Computed values

transition-state theory on rev-vdW-DF2//r²SCAN+rVV10 gives the reaction RuO4 → RuO4* (with its Ru=O added across a bond of the surface's Si, which opens) on amorphous Si3N4 functionalized with fluorine at 4.3 atoms/nm² and NH at 4.3 groups/nm² (1.16 nm² cell, gas at 10 Pa) (remark: this method missed its lab check on sticking probabilities; its edge-sharing tetrahedra may be unusually reactive; one patch of a glass that a learned potential made; the slab has a lower form; with estimated vibrations) a log10 of the rate constant of the reaction from the adsorbed state in s⁻¹ (250 °C) of 1.5.

transition-state theory on rev-vdW-DF2//r²SCAN+rVV10 gives the reaction HBpin → B(pin)* + H* (HBpin = pinacolborane) on bare TiN(100) (1.16 nm² cell, gas at 10 Pa) (remark: this method missed its lab check on sticking probabilities; with estimated vibrations) a log10 of the rate constant of the reaction from the adsorbed state in s⁻¹ (250 °C) of 2.1.

transition-state theory on rev-vdW-DF2//r²SCAN+rVV10 gives the reaction O-[C3H9Si]* + Mo(MeCp)(CO)2(NO) → O-Mo(CO)2(NO)* + [C3H9Si]MeCp (Mo(MeCp)(CO)2(NO) = dicarbonyl(methylcyclopentadienyl)(nitrosyl)molybdenum) at a full inhibitor layer of (dimethylamino)trimethylsilane (bound by SiMe3(NMe2) + H* → SiC3H9* + C2H7N; 2.7 per nm²) on amorphous Al2O3 with 7.2 OH/nm² (1.11 nm² cell, gas at 10 Pa) (remark: not checked against measurements; one patch of a glass that a learned potential made; the slab has a lower form; with estimated vibrations) a log10 of the rate constant of the reaction from the adsorbed state in s⁻¹ (250 °C) of -20.8.

transition-state theory on optB88-vdW//r²SCAN+rVV10 predicts that the reaction MoO2Cl2 → MoOCl* + O* + Cl* (in which further bonds part too) on clean ruthenium (0001) surface (1.01 nm² cell, gas at 10 Pa) (remark: r2SCAN+rVV10 missed its lab check on sticking probabilities; a higher saddle may lie on the way; the adsorbed molecule has a nearly broken bond; the saddle may be that of another motion; with estimated vibrations) has a log10 of the rate constant of the reaction from the adsorbed state in s⁻¹ (250 °C) of 7.9.

transition-state theory on rev-vdW-DF2//r²SCAN+rVV10 predicts that the reaction tBuCOOH → O2CtBu* + H* (by O-H scission; tBuCOOH = pivalic acid) on amorphous HfO2 with 6.7 OH/nm² (1.19 nm² cell, gas at 10 Pa) (remark: this method missed its lab check on sticking probabilities; a lower path may exist; an unconfirmed saddle; one patch of a glass that a learned potential made; other bonds change too; with estimated vibrations) has a log10 of the rate constant of the reaction from the adsorbed state in s⁻¹ (250 °C) of 11.4.

transition-state theory on rev-vdW-DF2//r²SCAN+rVV10 gives the reaction [C7H17NO2Si]H* + Ru(EtCp)2 → [C7H17NO2Si]Ru(EtCp)* + EtCpH (Ru(EtCp)2 = bis(ethylcyclopentadienyl)ruthenium) at a full inhibitor layer of (3-aminopropyl)triethoxysilane (bound by APTES + H* → SiC7H18NO2* + C2H6O; 1.4 per nm²), less one molecule per cell, on amorphous SiO2 with 4.1 OH per nm² (1.45 nm² cell, gas at 10 Pa) (remark: not checked against measurements; an unconfirmed saddle; one patch of a glass that a learned potential made; the slab has a lower form; with estimated vibrations) a log10 of the rate constant of the reaction from the adsorbed state in s⁻¹ (250 °C) of -17.0.

transition-state theory on rev-vdW-DF2//r²SCAN+rVV10 gives the reaction HfCl4 → HfCl4* (between the inhibitors) at a full inhibitor layer of diethyl disulfide (bound by Et2S2 → 2 C2H5S*; 2.7 per nm²), less one molecule per cell, on clean tungsten (110) surface (1.48 nm² cell, gas at 10 Pa) (remark: not checked against measurements; from a constrained structure, not a true saddle; the inhibitors move aside, over an unknown barrier; the top may be a constrained point on the way into the layer; with estimated vibrations) a log10 of the rate constant of the reaction from the adsorbed state in s⁻¹ (250 °C) of 11.4.

transition-state theory on rev-vdW-DF2//r²SCAN+rVV10 predicts that the reaction MoCl5 → MoCl4* + Cl* at a full inhibitor layer of HCOOH (bound by HCOOH → CHO2* + ½ H2; 7.2 per nm²), less one molecule per cell, on clean molybdenum (110) surface (1.54 nm² cell, gas at 10 Pa) (remark: not checked against measurements; from a constrained structure, not a true saddle; the inhibitors move aside, over an unknown barrier; with estimated vibrations) has a log10 of the rate constant of the reaction from the adsorbed state in s⁻¹ (400 °C) of 6.4.